| compound | symmetry | case | functional | result | observed |
|---|---|---|---|---|---|
| MoSb2 | Pnnm, orthorhombic | on the lattice of CrSb2 | WC | DOS within ~0.4 eV of EF 0.821 states/eV per atom | - |
| GaB5N5P | P3m1, trigonal | - | r2SCAN+D3(BJ) | DOS within ~0.4 eV of EF 0.247 states/eV per atom | - |
| Cs4NbPtF12 | P-3m1, trigonal | - | DFT (PBE) | DOS within ~0.4 eV of EF 0.341 states/eV per atom | - |
| magnetite (Fe3O4) | Fd-3m | - | DFT (PBE) | DOS within ~0.4 eV of EF 0.495 states/eV per atom; maximum local spin moment 3.560 μB | ordered moment = 3.82 μB (for Fe, A site, polarized neutron diffraction) |